Calculated properties

With r2SCAN50, we obtain for the V_Se^{0} defect (site 2 of 6) in WMo3S2Se6 (space group Pm) (24-site supercell) a calculated widest gap near the Fermi level of 2.282 eV and a calculated gap between filled and empty levels of 2.282 eV.